First-principles data

We ran r2SCAN meta-GGA on Al-terminated θ-CuAl$_{2}$(001)/O-terminated α-quartz SiO$_{2}$(0001) coincidence interface with Ti on the Al site (lowest-energy site, one solute atom per 1.08 nm², 3:5 surface unit cell match, twist angle 15°, SiO$_{2}$ strain 3.5% and -0.4%) (remark: an idealized interface, with no sites tried inside the SiO2; the partner has distorted) and found that its nearest Cu neighbor distance of the Ti solute is 2.61 Å, its nearest Al neighbor distance of the Ti solute is 2.70 Å, its Hirshfeld magnetic moment of the Ti solute is 0.00 μ_B and its Voronoi volume V$_{V}$ of solute Ti is 15.9 Å^3.